Calculated properties

MgGeN2 (R-3m), (10-10) biaxial strain, ε = -1% / PET-OMat-S+D3(BJ) (machine-learned potential) / cell volume per atom 9.3 Å3/atom